Calculated properties

We ran DD-RSH-CAM on Be on the Sc site (Be_{Sc}) in ordered Sc₀.₁₂₅Al₀.₈₇₅N (Cm) (an ordered alloy) and found that its distance between Be and its nearest neighbor N in the +1 charge state is 1.68 Å, its distance of the Be atom from the lattice site, charge +1 is 0.50 Å, its distance between Be and its nearest neighbor N in the 0 charge state is 1.71 Å, its distance of the Be atom from the lattice site, charge 0 is 0.38 Å, its distance between Be and its nearest neighbor N in the -1 charge state is 1.82 Å and its distance of the Be atom from the lattice site, charge -1 is 0.06 Å.